{"compound": "Zr3Ga2", "space_group": "P4/mbm", "system": "(100) surface plane, 7.3 Å thick", "method": "PBEsol", "average distance from each atom to its closest neighbor [Å]": 2.704, "z_max − z_min of the slab's atomic positions [Å]": 5.765, "minimum distance between any two atoms [Å]": 2.590}
{"compound": "InAlNSb", "space_group": "P3m1", "system": "(11-20) surface plane, 3.9 Å thick", "method": "PBE", "average distance from each atom to its closest neighbor [Å]": 2.080, "z_max − z_min of the slab's atomic positions [Å]": 3.295, "minimum distance between any two atoms [Å]": 1.792}
{"compound": "RuCuAl4", "space_group": "R-3m", "system": "(11-20) surface plane, 6.1 Å thick", "method": "PBEsol", "average distance from each atom to its closest neighbor [Å]": 2.463, "z_max − z_min of the slab's atomic positions [Å]": 4.256, "minimum distance between any two atoms [Å]": 2.437}
{"compound": "TiCu", "space_group": "P4/mmm", "system": "(110) surface plane, 3.7 Å thick", "method": "LDA", "average distance from each atom to its closest neighbor [Å]": 2.458, "z_max − z_min of the slab's atomic positions [Å]": 1.889, "minimum distance between any two atoms [Å]": 2.361}
{"compound": "HgZnSSe", "space_group": "R3m", "system": "(11-20) surface plane, 6.1 Å thick", "method": "PBEsol", "average distance from each atom to its closest neighbor [Å]": 2.358, "z_max − z_min of the slab's atomic positions [Å]": 4.465, "minimum distance between any two atoms [Å]": 2.251}
{"compound": "layered LiCoO2", "system": "(11-20) surface plane, 4.2 Å thick", "method": "PBEsol", "average distance from each atom to its closest neighbor [Å]": 1.866, "z_max − z_min of the slab's atomic positions [Å]": 2.787, "minimum distance between any two atoms [Å]": 1.792}
{"compound": "chalcopyrite MgSiN2", "system": "(110) surface plane, 4.9 Å thick", "method": "PBEsol", "average distance from each atom to its closest neighbor [Å]": 1.767, "z_max − z_min of the slab's atomic positions [Å]": 3.617, "minimum distance between any two atoms [Å]": 1.643}
{"compound": "Hf2ZrCN2", "space_group": "P-3m1", "system": "(10-10) surface plane, 5.6 Å thick", "method": "PBE", "average distance from each atom to its closest neighbor [Å]": 2.074, "z_max − z_min of the slab's atomic positions [Å]": 4.218, "minimum distance between any two atoms [Å]": 2.036}